1. clean W(110) surface, surface W atom (bonded to H and 10 W, and to C of the adsorbate; level with the adsorbate-free surface's top heavy atom; one of 2 alike) beside the adsorbed product of the step InMe3 → InMe2* + Me*, areal coverage of 0.88 per square nanometer: r²SCAN ΔSCF on r²SCAN+rVV10 geometries (remark: its lab check passed, but had no case like this; the product may have lower forms) W 4f7/2 binding energy (referenced to the Fermi level, calibrated to one measured line) 31.24 eV, W 4f7/2 chemical shift referenced to the substrate's own W 4f7/2 line -0.15 eV, W 4f7/2 BE shift from the substrate line (initial-state part only) 0.02 eV, screening component of the substrate-referenced tungsten 4f7/2 binding-energy shift -0.17 eV